Within AM05, Zr4FeNi (I422) (remark: doubtful: it includes the strain energy of another functional's geometry) is found to have an energy of mixing from Zr2Ni and Zr2Fe in the I4/mcm structure of 17.32 meV/atom.